Calculated properties

[r2SCAN + spin-orbit coupling] rhombohedral ordered ZnTe0.25Se0.75 (R3m), electron transport: Seebeck coefficient α for a doping density of 1e+18/cm³ at room temperature = -232 μV K⁻¹, Seebeck coefficient α for a doping density of 1e+19/cm³ at room temperature = -82 μV K⁻¹, Seebeck coefficient α for a doping density of 1e+20/cm³ at room temperature = -23 μV K⁻¹
[DFT-r2SCAN] BaBPO5 (P3121), at 600 K: median phonon group velocity (heat-carrying modes, minimum-κ direction) = 2.0 km/s, median lifetime of phonons carrying heat along the worst-conducting direction = 4.0 ps